Simulation summary

| formula | space group | case | functional | remark | result |
|---|---|---|---|---|---|
| β-ZnB4O7 | - | - | a calculation of effective masses (r²SCAN on HSE06's structure, without spin-orbit coupling) | - | energy separation between the highest and second-highest valence bands at the VBM k-point 0.42 eV |
| intermetallic YAl | Cmcm | - | r²SCAN | - | magnetization M 0.14 μ_B/atom |
| titanium tantalum nitride (Ti4TaN4) | I4/m | S interstitial defect (S_i) | r²SCAN | with one N atom pushed out of its site | effective volume of one added sulfur atom 13.2 Å³ |
| TlRe3Se4Cl2 | P-1 | - | r²SCAN+rVV10 | - | E_f -0.73 eV/atom |